transition-state theory on HSE06-D3(BJ)//r²SCAN+rVV10 gives the reaction Ru(tmm)(CO)3 → RuC7H6O3* (in which the surface's O-H bond parts; Ru(tmm)(CO)3 = tricarbonyl(trimethylenemethane)ruthenium) at a full inhibitor layer of butanethiol (bound by BuSH + OH* → C4H9S* + H2O; 5.8 per nm²) on hydroxylated hexagonal La2O3(0001) (10.0 OH/nm²) (lateral cell area 1.20 nm², under 10 Pa of gas) (remark: not checked against measurements; from a constrained structure, not a true saddle; the final products' energy is unknown; the slab has a lower form; the surface has many forms, and lower ones may exist; with estimated vibrations) a log10 of the net rate per site in s⁻¹, ignoring competing reactions (150 °C) of -66.0, a log10 of the net rate per site in s⁻¹, ignoring competing reactions (250 °C) of -53.7 and a log10 of the net rate per site in s⁻¹, ignoring competing reactions (350 °C) of -45.3.
transition-state theory on rev-vdW-DF2//r²SCAN+rVV10 predicts that the reaction O-H* + Hf(NO3)4 → O-Hf(NO3)3* + HNO3 at a full inhibitor layer of (dimethylamino)trimethylsilane (bound by SiMe3(NMe2) + H* → SiC3H9* + C2H7N; 2.5 per nm²) on amorphous HfO2 surface bearing 6.7 OH groups per nm² (lateral cell area 1.19 nm², under 10 Pa of gas) (remark: not checked against measurements; from a constrained structure, not a true saddle; one patch of a glass that a learned potential made; with estimated vibrations) has a log10 of the net rate per site in s⁻¹, ignoring competing reactions (150 °C) of -13.1, a log10 of the net rate per site in s⁻¹, ignoring competing reactions (250 °C) of -11.3 and a log10 of the net rate per site in s⁻¹, ignoring competing reactions (350 °C) of -10.1.
transition-state theory on r²SCAN+rVV10 predicts that the reaction MoO2Br* + H2 → MoHOBr(OH)* on Cu2O(100) with 5.6 bridging OH per nm² (a model of copper's native oxide), carrying the product of O-H* + MoO2Br2 → O-MoO2Br* + HBr (1.43 nm² cell, gas at 10 Pa) (remark: not checked against measurements; a lower path may exist; the path was followed in a higher electronic state; the product can fall back, so it assumes a further step that takes 1 s; with estimated vibrations) has a log10 of the net rate per site in s⁻¹, ignoring competing reactions (150 °C) of -14.4, a log10 of the net rate per site in s⁻¹, ignoring competing reactions (250 °C) of -13.6, a log10 of the net rate per site in s⁻¹, ignoring competing reactions (350 °C) of -13.3 and a log10 of the net rate per site in s⁻¹, ignoring competing reactions (450 °C) of -13.0.
transition-state theory on r²SCAN+rVV10 predicts that the reaction C5H13O2Si* → C3H7* + C2H6O2Si* at a full inhibitor layer of trimethoxy(propyl)silane (bound by Si(nPr)(OMe)3 → SiC5H13O2* + CH3O*; 1.3 per nm²) on clean C54-TiSi2(001) (1.57 nm² supercell) (remark: this method missed its lab check on layers' densities and losses; other bonds change too; the product can fall back, so it assumes a further step that takes 1 s; the products may lie far above their lowest places; the slab has a lower form; with estimated vibrations) has a log10 of the net rate per site in s⁻¹, ignoring competing reactions (150 °C) of -10.6 and a log10 of the net rate per site in s⁻¹, ignoring competing reactions (250 °C) of -8.6.
transition-state theory on optB88-vdW//r²SCAN+rVV10 gives the reaction O-H* + WCl5 → O-WCl4* + HCl at a full inhibitor layer of bis(dimethylamino)dimethylsilane (bound by SiMe2(NMe2)2 + H* → SiC4H12N* + C2H7N; 1.8 per nm²) on amorphous Al2O3 with 7.2 OH per nm² (1.11 nm² cell, gas at 10 Pa) (remark: not checked against measurements; from a constrained structure, not a true saddle; one patch of a glass that a learned potential made; the slab has a lower form; the top may be a constrained point on the way into the layer; with estimated vibrations) a log10 of the net rate per site in s⁻¹, ignoring competing reactions (250 °C) of 2.3, a log10 of the net rate per site in s⁻¹, ignoring competing reactions (400 °C) of 1.6 and a log10 of the net rate per site in s⁻¹, ignoring competing reactions (550 °C) of 1.2.
transition-state theory on r²SCAN+rVV10 predicts that the reaction Ru(EtCp)2 → C14H17Ru* + H* (by C-H scission; Ru(EtCp)2 = bis(ethylcyclopentadienyl)ruthenium) at a full inhibitor layer of butanethiol (bound by BuSH → C4H9S* + ½ H2; 6.1 per nm²) on clean W(110) surface (lateral cell area 1.48 nm², under 10 Pa of gas) (remark: not checked against measurements; from a constrained structure, not a true saddle; the final products' energy is unknown; with estimated vibrations) has a log10 of the net rate per site in s⁻¹, ignoring competing reactions (150 °C) of -63.6, a log10 of the net rate per site in s⁻¹, ignoring competing reactions (250 °C) of -51.8 and a log10 of the net rate per site in s⁻¹, ignoring competing reactions (350 °C) of -43.7.
transition-state theory on optB88-vdW//r²SCAN+rVV10 gives the reaction O-H* + Ru(cymene)(chd) → O-Ru(cymene)(chd·H)* (Ru(cymene)(chd) = (1,3-cyclohexadiene)(p-cymene)ruthenium) on w-CoO(0001) with a bridging OH density of 5.7 × 10¹⁴ cm⁻² (Co native oxide model) (lateral cell area 1.40 nm², under 10 Pa of gas) (remark: r2SCAN+rVV10 missed its lab check on sticking probabilities; a lower path may exist; the product can fall back, so it assumes a further step that takes 1 s; this method nearly closes the oxide's gap) a log10 of the net rate per site in s⁻¹, ignoring competing reactions (150 °C) of -4.6, a log10 of the net rate per site in s⁻¹, ignoring competing reactions (250 °C) of -6.6, a log10 of the net rate per site in s⁻¹, ignoring competing reactions (350 °C) of -8.1 and a log10 of the net rate per site in s⁻¹, ignoring competing reactions (450 °C) of -9.2.
transition-state theory on optB88-vdW//r²SCAN+rVV10 predicts that the reaction O-H* + Hf(MeCp)2Me(OMe) → O-Hf(MeCp)2Me* + MeOH (Hf(MeCp)2Me(OMe) = methoxo(methyl)bis(methylcyclopentadienyl)hafnium) on Si(100)-(2×1), with one OH and one H on each dimer, and every OH on the same side of the row (1.18 nm² cell, gas at 10 Pa) (remark: r2SCAN+rVV10 missed its lab check on sticking probabilities) has a log10 of the net rate per site in s⁻¹, ignoring competing reactions (150 °C) of 3.8, a log10 of the net rate per site in s⁻¹, ignoring competing reactions (250 °C) of 2.3, a log10 of the net rate per site in s⁻¹, ignoring competing reactions (350 °C) of 1.2 and a log10 of the net rate per site in s⁻¹, ignoring competing reactions (450 °C) of 0.4.
transition-state theory on r²SCAN+rVV10 predicts that the reaction HfCp(OMe)3 → Hf(C5H5)(OMe)2* + OMe* (HfCp(OMe)3 = (cyclopentadienyl)trimethoxohafnium) at a full inhibitor layer of aniline (bound by aniline → C6H6N* + ½ H2; 5.4 per nm²) on clean Cu(111) surface (lateral cell area 1.48 nm², under 10 Pa of gas) (remark: not checked against measurements; a structure isn't fully relaxed; a surface atom is drawn up, over an unknown barrier; from a constrained structure, not a true saddle; the final products' energy is unknown; with estimated vibrations) has a log10 of the net rate per site in s⁻¹, ignoring competing reactions (150 °C) of -37.7, a log10 of the net rate per site in s⁻¹, ignoring competing reactions (250 °C) of -31.2 and a log10 of the net rate per site in s⁻¹, ignoring competing reactions (350 °C) of -26.8.
transition-state theory on optB88-vdW//r²SCAN+rVV10 gives the reaction [C7H18NO2Si]* + Ru(tmm)(CO)3 → [C7H18NO2Si]Ru(tmm)(CO)2* + CO (Ru(tmm)(CO)3 = tricarbonyl(trimethylenemethane)ruthenium) at a full inhibitor layer of (3-aminopropyl)triethoxysilane (bound by APTES + H* → SiC7H18NO2* + C2H6O; 0.7 per nm²) on methylated amorphous SiO2 (a model of SiOCH), with 2.8 Si-CH3 and 1.4 OH per nm² (1.45 nm² cell, gas at 10 Pa) (remark: not checked against measurements; an unconfirmed saddle; one patch of a glass that a learned potential made; the slab may have a lower form; with estimated vibrations) a log10 of the net rate per site in s⁻¹, ignoring competing reactions (150 °C) of -12.5, a log10 of the net rate per site in s⁻¹, ignoring competing reactions (250 °C) of -10.2 and a log10 of the net rate per site in s⁻¹, ignoring competing reactions (350 °C) of -8.6.
transition-state theory on ωB97M-V//r²SCAN+rVV10 predicts that the reaction C5H13O3Si* + H* → C5H14O3Si at a full inhibitor layer of trimethoxy(propyl)silane (bound by Si(nPr)(OMe)3 + H* → SiC5H13O2* + CH4O; 2.0 per nm²) on amorphous WO3 with 4.1 OH per nm² (a model of tungsten's native oxide) (1.46 nm² cell) (remark: r2SCAN+rVV10 missed its lab check on layers' densities and losses; one patch of a glass that a learned potential made; other bonds change too; the reference surface relaxed to a lower form) has a log10 of the net rate per site in s⁻¹, ignoring competing reactions (150 °C) of -11.6, a log10 of the net rate per site in s⁻¹, ignoring competing reactions (250 °C) of -6.9, a log10 of the net rate per site in s⁻¹, ignoring competing reactions (350 °C) of -3.7 and a log10 of the net rate per site in s⁻¹, ignoring competing reactions (450 °C) of -1.4.
transition-state theory on HSE06-D3(BJ)//r²SCAN+rVV10 gives the reaction O-H* + Ru(EtCp)(dmpd) → O-Ru(EtCp)* + Hdmpd (Ru(EtCp)(dmpd) = (2,4-dimethylpentadienyl)(ethylcyclopentadienyl)ruthenium) on amorphous Ta2O5 with 4.7 OH per nm² (1.27 nm² cell, gas at 10 Pa) (remark: r2SCAN+rVV10 missed its lab check on sticking probabilities; a lower path may exist; one patch of a glass that a learned potential made; the product can fall back, so it assumes a further step that takes 1 s; the saddle may be that of another motion; the slab has a lower form) a log10 of the net rate per site in s⁻¹, ignoring competing reactions (250 °C) of -2.6, a log10 of the net rate per site in s⁻¹, ignoring competing reactions (350 °C) of -0.8 and a log10 of the net rate per site in s⁻¹, ignoring competing reactions (450 °C) of 0.0.
transition-state theory on rev-vdW-DF2//r²SCAN+rVV10 gives the reaction N-H* + MoCl5 → N-MoCl4* + HCl on amorphous Si2N2O (1.7 NH2/nm², 3.4 OH/nm², 3.4 NH/nm²) (lateral cell area 1.18 nm², under 10 Pa of gas) (remark: this method missed its lab check on sticking probabilities; includes a surface proton's move; its edge-sharing tetrahedra may be unusually reactive; one patch of a glass that a learned potential made; the adsorbed by-product has given its proton to another atom; the slab has a lower form; with estimated vibrations) a log10 of the net rate per site in s⁻¹, ignoring competing reactions (150 °C) of 2.6, a log10 of the net rate per site in s⁻¹, ignoring competing reactions (250 °C) of 1.9, a log10 of the net rate per site in s⁻¹, ignoring competing reactions (350 °C) of 1.3 and a log10 of the net rate per site in s⁻¹, ignoring competing reactions (450 °C) of 0.9.
transition-state theory on optB88-vdW//r²SCAN+rVV10 predicts that the reaction Hf(NMe2)4 → Hf(NMe2)3* + NMe2* (Hf(NMe2)4 = tetrakis(dimethylamido)hafnium) at a full inhibitor layer of diethyl disulfide (bound by Et2S2 → 2 C2H5S*; 2.5 per nm²), less one molecule per cell, on bare Ru(0001) (1.57 nm² cell, gas at 10 Pa) (remark: not checked against measurements; the product can fall back, so it assumes a further step that takes 1 s; with estimated vibrations) has a log10 of the net rate per site in s⁻¹, ignoring competing reactions (150 °C) of -7.0, a log10 of the net rate per site in s⁻¹, ignoring competing reactions (250 °C) of -9.5 and a log10 of the net rate per site in s⁻¹, ignoring competing reactions (350 °C) of -11.2.
transition-state theory on optB88-vdW//r²SCAN+rVV10 predicts that the reaction O-H* + HfCp2Cl2 → O-Hf(C5H5)2Cl* + HCl (HfCp2Cl2 = dichlorobis(cyclopentadienyl)hafnium) on model ruthenium native oxide, disordered RuO2 on Ru(0001), OH density 3.8 per nm² (lateral cell area 1.57 nm², under 10 Pa of gas) (remark: r2SCAN+rVV10 missed its lab check on sticking probabilities; a lower path may exist; includes a rearrangement of the surface; its electronic state is in doubt; one patch of a glass that a learned potential made) has a log10 of the net rate per site in s⁻¹, ignoring competing reactions (150 °C) of 4.1, a log10 of the net rate per site in s⁻¹, ignoring competing reactions (250 °C) of 4.1, a log10 of the net rate per site in s⁻¹, ignoring competing reactions (350 °C) of 4.0 and a log10 of the net rate per site in s⁻¹, ignoring competing reactions (450 °C) of 3.9.
transition-state theory on r²SCAN+rVV10 predicts that the reaction Mo(cht)(CO)3 → MoC10H8O3* (in which its C bonds to the surface's N; Mo(cht)(CO)3 = tricarbonyl(cycloheptatriene)molybdenum) on clean c-TaN(100), distorted (lateral cell area 1.54 nm², under 10 Pa of gas) (remark: this method missed its lab check on sticking probabilities; a structure isn't fully relaxed; its electronic state is in doubt; the adsorbed molecule has a nearly broken bond; the ideal slab's distortion is peculiar to this cell; the product can fall back, so it assumes a further step that takes 1 s; with estimated vibrations) has a log10 of the net rate per site in s⁻¹, ignoring competing reactions (150 °C) of -6.1, a log10 of the net rate per site in s⁻¹, ignoring competing reactions (250 °C) of -2.4, a log10 of the net rate per site in s⁻¹, ignoring competing reactions (350 °C) of -1.1 and a log10 of the net rate per site in s⁻¹, ignoring competing reactions (450 °C) of -0.9.
transition-state theory on r²SCAN+rVV10 predicts that the reaction MoO2Cl2 → MoO2Cl* + Cl* at a full inhibitor layer of octylphosphonic acid (bound by OctPO3H2 → PC8H18O3* + ½ H2; 5.0 per nm²), less one molecule per cell, on TiN(100) (clean surface) (lateral cell area 1.78 nm², under 10 Pa of gas) (remark: not checked against measurements; its electronic state is in doubt; no saddle was found; the product can fall back, so it assumes a further step that takes 1 s; the products lie above the transition state; with estimated vibrations) has a log10 of the net rate per site in s⁻¹, ignoring competing reactions (250 °C) of -13.8, a log10 of the net rate per site in s⁻¹, ignoring competing reactions (400 °C) of -13.9 and a log10 of the net rate per site in s⁻¹, ignoring competing reactions (550 °C) of -13.9.
transition-state theory on rev-vdW-DF2//r²SCAN+rVV10 gives the reaction Ru(chd)(CO)2* + H2 → Ru(chd)(CO)2(H2) (which leaves the surface) on β-Si3N4(0001) with 6.0 OH and 6.0 NH per nm², carrying the product of Ru(chd)(CO)3 → Ru(chd)(CO)2* + CO (1.50 nm² cell, gas at 10 Pa) (remark: not checked against measurements; the reference surface relaxed to a lower form; the slab has a lower form) a log10 of the net rate per site in s⁻¹, ignoring competing reactions (150 °C) of -0.6, a log10 of the net rate per site in s⁻¹, ignoring competing reactions (250 °C) of 0.3, a log10 of the net rate per site in s⁻¹, ignoring competing reactions (350 °C) of 1.0 and a log10 of the net rate per site in s⁻¹, ignoring competing reactions (450 °C) of 1.5.
transition-state theory on r²SCAN+rVV10 predicts that the reaction Ru(acac)2(CO)2 → Ru(acac)(CO)2* + acac* (Ru(acac)2(CO)2 = bis(acetylacetonato)dicarbonylruthenium) on clean Co(0001) surface (lateral cell area 1.47 nm², under 10 Pa of gas) (remark: this method missed its lab check on sticking probabilities; a higher saddle may lie on the way; crowded by its periodic images; the adsorbed molecule has a nearly broken bond) has a log10 of the net rate per site in s⁻¹, ignoring competing reactions (150 °C) of 1.8, a log10 of the net rate per site in s⁻¹, ignoring competing reactions (250 °C) of 3.8, a log10 of the net rate per site in s⁻¹, ignoring competing reactions (350 °C) of 4.0 and a log10 of the net rate per site in s⁻¹, ignoring competing reactions (450 °C) of 4.0.
transition-state theory on rev-vdW-DF2//r²SCAN+rVV10 predicts that the reaction [C4H9O3P]H* + Hf(NMe2)4 → [C4H9O3P]Hf(NMe2)3* + HNMe2 (Hf(NMe2)4 = tetrakis(dimethylamido)hafnium) at a full inhibitor layer of butylphosphonic acid (bound by BuPO3H2 → PC4H10O3* + ½ H2; 4.8 per nm²) on bare Pt(111) (1.67 nm² cell, gas at 10 Pa) (remark: not checked against measurements; a chelated product may be lower; an upper limit; with estimated vibrations) has a log10 of the net rate per site in s⁻¹, ignoring competing reactions (150 °C) of 4.1, a log10 of the net rate per site in s⁻¹, ignoring competing reactions (250 °C) of 4.1 and a log10 of the net rate per site in s⁻¹, ignoring competing reactions (350 °C) of 4.0.
transition-state theory on r²SCAN+rVV10 predicts that the reaction O-H* + Ru(EtCp)2 → O-Ru(EtCp)* + EtCpH (Ru(EtCp)2 = bis(ethylcyclopentadienyl)ruthenium) at a full inhibitor layer of (dimethylamino)trimethylsilane (bound by SiMe3(NMe2) + H* → SiC3H9* + C2H7N; 2.7 per nm²), less one molecule per cell, on amorphous MoO3, OH coverage 4.1 nm⁻² (native MoOx model) (lateral cell area 1.46 nm², under 10 Pa of gas) (remark: not checked against measurements; a lower path may exist; from a constrained structure, not a true saddle; one patch of a glass that a learned potential made; with estimated vibrations) has a log10 of the net rate per site in s⁻¹, ignoring competing reactions (150 °C) of -17.3, a log10 of the net rate per site in s⁻¹, ignoring competing reactions (250 °C) of -14.2 and a log10 of the net rate per site in s⁻¹, ignoring competing reactions (350 °C) of -12.1.
transition-state theory on r²SCAN+rVV10 gives the reaction MoCl5 → MoCl4* + Cl* at a full inhibitor layer of FC6H4NH2 (bound by FC6H4NH2 → C6H5NF* + ½ H2; 2.6 per nm²) on bare Mo(110) (1.54 nm² cell, gas at 10 Pa) (remark: not checked against measurements; from a constrained structure, not a true saddle; other bonds change too; the adsorbed precursor is ionized, so this holds only at about one per cell; the inhibitors move aside, over an unknown barrier; with estimated vibrations) a log10 of the net rate per site in s⁻¹, ignoring competing reactions (250 °C) of 4.1, a log10 of the net rate per site in s⁻¹, ignoring competing reactions (400 °C) of 4.1 and a log10 of the net rate per site in s⁻¹, ignoring competing reactions (550 °C) of 3.7.
transition-state theory on r²SCAN+rVV10 predicts that the reaction Si-H* + Ru(PhEt)(Et-chd) → Si-Ru(PhEt)(Et-chd·H)* (Ru(PhEt)(Et-chd) = (1-ethyl-1,4-cyclohexadiene)(ethylbenzene)ruthenium) on (0001)-oriented 4H-SiC whose topmost Si atoms each carry one chemisorbed H (lateral cell area 0.98 nm², under 10 Pa of gas) (remark: this method missed its lab check on sticking probabilities; a lower path may exist; crowded by its periodic images; its electronic state is in doubt; on the hexagonally stacked one of this polytype's two terraces; the path was followed in a higher electronic state; the product can fall back, so it assumes a further step that takes 1 s; the saddle may be that of another motion; with estimated vibrations) has a log10 of the net rate per site in s⁻¹, ignoring competing reactions (150 °C) of -28.5, a log10 of the net rate per site in s⁻¹, ignoring competing reactions (250 °C) of -23.1, a log10 of the net rate per site in s⁻¹, ignoring competing reactions (350 °C) of -19.4 and a log10 of the net rate per site in s⁻¹, ignoring competing reactions (450 °C) of -17.3.